Simulation summary

crystal; space group; system; method; remark; result
Cu2O; Pn-3m; H interstitial, D2d configuration, defect charge 0; r²SCAN; -; "average distance between the defect H atom and 4 neighboring Cu atoms 1.822 Å; net spin magnetic moment 1 μ_B"
clean anatase TiO2(101) surface; -; "C atom (bonded to H, N and 2 C; one of 2 alike) of intact adsorbed SiH3(NiPr2), adsorbed at an areal density of 0.86/nm²"; PBEsol ΔSCF on r2SCAN+rVV10 geometries; not checked against measurements; core-level C 1s binding-energy shift (relative to C bonded to H, N and 2 C in gaseous SiH3(NiPr2)) -0.32 eV
Cl2 on a GaN(0001) slab with OH on three out of four top Ga atoms and H2O on the others; -; molecular adsorbate, areal density 0.95 nm⁻²; r2SCAN+rVV10; "the slab has an unscreened polarization field; the surface is metastable, as it has a lower form"; "net Bader charge of the adsorbate -0.13 e; ΔE_vac on adsorption 0.41 eV"
Si dangling bond backed by N_2O, with added H, in the interface region of Si2N2O on a Si(001) substrate; -; 3.4 Å from interface 2 on the amorphous Si2N2O side; HSE06; "one site in one model; a lower structure may be missing; not checked against measurements"; "H binding energy with respect to the isolated atom, Fermi energy at the centre of the Si band gap (positive if binding is favourable) 2.47 eV; H detachment energy to a free atom (electron chemical potential at the Si conduction band bottom, positive if bound) 3.03 eV"